Calculated properties

gas-phase reaction AlMe2(NHEt) → AlHMe2 + HN=CHMe
functional: ωB97M-V//PBE0-D3(BJ)
remark: not checked against measurements; the saddle lies below the separated products
enthalpy of activation, ΔH‡, at T = 298 K for one step: 145.8 kJ/mol
activation Gibbs energy ΔG‡ at 298 K and 1 bar for a single step: 151 kJ/mol
activation Gibbs energy ΔG‡ at 500 K and 1 bar for a single step: 153 kJ/mol
activation Gibbs energy ΔG‡ at 700 K and 1 bar for a single step: 154 kJ/mol

the gas-phase reaction Hf(NMe2)3(StBu) → Hf(NMe2)3(SH) + Me2C=CH2
functional: ωB97M-V//PBE0-D3(BJ)
remark: not checked against measurements
enthalpy of activation, ΔH‡, at T = 298 K for one step: 222.1 kJ/mol
activation Gibbs energy ΔG‡ at 298 K and 1 bar for a single step: 215 kJ/mol
activation Gibbs energy ΔG‡ at 500 K and 1 bar for a single step: 211 kJ/mol
activation Gibbs energy ΔG‡ at 700 K and 1 bar for a single step: 208 kJ/mol